When a substitutional Lu impurity at the Nb site (LuNb) (6-fold site) in Nb3B2 (niobium boride) (P4/mbm, #127) (16.7% Lu) is calculated with DFT-LDA, the N(E) within ~0.4 eV of EF is 0.501 states/eV per atom.
When a substitutional Ni impurity at the Mg site (NiMg) in Mg2GeO4 (I41/amd, #141) (1 in 8) is calculated with PBEsol+DMFT, the maximum long-time d-shell magnetic moment in the paramagnetic phase is 1.866 Bohr magnetons and the maximum equal-time d-shell moment is 1.902 Bohr magnetons.
We ran HSE03 on the (11-20) surface of Y2Ni2Te (P-6m2) (8.0 Å film) and found that its electron work function is 3.6 eV.
We ran HSE on the neutral O vacancy (VO) in LaYO3 (lanthanum yttrium oxide) (P-6m2, #187) (30-atom cell) (remark: doubtful: the moment doesn't fit the electron count, so bands are partly filled on this k-mesh) and found that its calculated largest energy gap near the Fermi level is 2.357 eV, its calculated E_LUMO − E_HOMO is 0.000 eV, its net spin magnetisation per cell is 1 Bohr magnetons and its largest atomic spin magnetic moment is 0.033 Bohr magnetons.
We ran GGA-PBEsol on Al3InAsSb3 (Cm, #8) (remark: doubtful) and found that its electron effective mass is 0.15 mₑ.
When the (001) facet of ordered Cd0.8Hg0.2O (I4/m, #87) (7.1 Å film) is calculated with r²SCAN (remark: doubtful: the average over energy may be far from the value at the Fermi level itself, and can even change the other way), the N(E) within ~0.2 eV of EF is 0.224 states/eV per atom.
When a substitutional Pb impurity at the Al site (PbAl) in Rh-Al compound Rh3Al (P4/mbm, #127) (1 in 8) is calculated with SOGGA, the N(E) within ~0.4 eV of EF is 0.891 states/eV per atom.
We ran HSE06+SOC on the (110) facet of MnAlSi (manganese aluminum silicide) (I4mm, #107) (4.2 Å film) (remark: doubtful) and found that its electron work function is 4.1 eV.
When a substitutional In impurity at the Cd site (InCd) (site 1 of 4) in Cd4Hg4S5Te3 (Pm, #6) (1 in 8) is calculated with HSE, the calculated E_LUMO − E_HOMO is 0.000 eV.
We ran r²SCAN on the (100) surface of YFePdSi2 (I-4m2) (9.9 Å film) (remark: doubtful: it includes the strain energy of another functional's geometry) and found that its surface energy is 1.7 J m⁻².
We ran HSE on the Mg-Sc-Pt compound MgScPt (Pnma, #62) and found that its N(E) within ~0.4 eV of EF is 0.465 states/eV per atom.
When the (110) surface of MgRhNiIn (F-43m) (6.6 Å film) is calculated with vdW-DF3-opt1, the electron work function is 4.5 eV.